## orthorhombic Ba₂SnSe₃F₂ (space group Pnma, #62)
r2SCAN+rVV10 results
shortest Sn–Se distance: 2.49 Å
shortest Ba–F distance: 2.67 Å

## monoclinic Pd(SeO₃)₂ (space group P2₁/c, #14)
r2SCAN meta-GGA results
shortest Se–O distance: 1.72 Å
shortest Pd–O distance: 1.99 Å

## monoclinic Mn₅CrO₈ (space group C2/m, #12)
r2SCAN+U results
shortest Mn–O distance: 1.93 Å
shortest Cr–O distance: 1.99 Å

## monoclinic In₂ZrF₆ (space group C2/m, #12)
r2SCAN+rVV10 results
shortest Zr–F distance: 2.00 Å
shortest In–F distance: 2.49 Å

## tetragonal BiU₂N₂ (space group I4/mmm, #139)
r2SCAN meta-GGA results
shortest U–N distance: 2.26 Å
shortest Bi–U distance: 3.45 Å

## monoclinic Sr₂PtScO₆ (space group C2/m, #12)
r2SCAN meta-GGA results
shortest Pt–O distance: 1.97 Å
shortest Sc–O distance: 2.06 Å
shortest Sr–O distance: 2.55 Å

## tetragonal PrSF (space group P4/nmm, #129)
r2SCAN meta-GGA results
shortest Pr–F distance: 2.55 Å
shortest Pr–S distance: 2.93 Å

## cubic CrTeS (space group F-43m, #216)
r2SCAN meta-GGA results
shortest Cr–S distance: 2.32 Å
shortest Cr–Te distance: 2.74 Å

## AgCuAl2S4 (space group I-42m)
r2SCAN meta-GGA results
shortest Al–S distance: 2.28 Å
shortest Cu–S distance: 2.31 Å
shortest Ag–S distance: 2.51 Å

## tetragonal SrVO₃ (space group I4/mcm, #140)
r2SCAN+U results
shortest V–O distance: 1.85 Å
shortest Sr–O distance: 2.70 Å

## tetragonal CuGaSiSe₄ (space group I-4, #82)
r2SCAN meta-GGA results
shortest Si–Se distance: 2.29 Å
shortest Cu–Se distance: 2.42 Å
shortest Ga–Se distance: 2.43 Å

## tetragonal Zn₃WN₄ (space group I-42m, #121)
r2SCAN meta-GGA results
shortest W–N distance: 1.87 Å
shortest Zn–N distance: 2.03 Å